LaAu6Si2 (P4/mmm), Ge substituting for Si, 1 in 8; HSE06; N(E) within ~0.4 eV of EF 0.294 states/eV per atom
HfZrTiNi4As4 (Pm), Nb_Ti defect, 1/4 substitution; HSE06; N(E) within ~0.4 eV of EF 0.238 states/eV per atom
Y4RuCu2Zn (R-3m), Cd_Cu defect, 1/8 substitution; PBEsol; N(E) within ~0.4 eV of EF 0.676 states/eV per atom
Ca2NbPt3Ge4 (C222), Si_Ge defect (site 3 of 3), 1/12 substitution; r2SCAN; N(E) within ~0.4 eV of EF 0.421 states/eV per atom
D019 Ti3Sn (P63/mmc), Pt substituting for Sn, 16.7% Pt; WC (remark: doubtful: the average over energy may be far from the value at the Fermi level itself, and can even change the other way); N(E) within ~0.4 eV of EF 1.274 states/eV per atom
Ti6Al2N (P-3m1), Ge substituting for Al, 1 in 6; HSE06 (remark: doubtful: the cells may differ in a second way, such as a distortion that only some of them made, so their differences needn't come from the stated change); N(E) within ~0.4 eV of EF 0.582 states/eV per atom
Ti3Ni4 (R-3), Pt_Ti defect, 1/12 substitution; r²SCAN+rVV10; N(E) within ~0.4 eV of EF 0.751 states/eV per atom
AgCuSb (P4/nmm); LDA; N(E) within ~0.4 eV of EF 0.313 states/eV per atom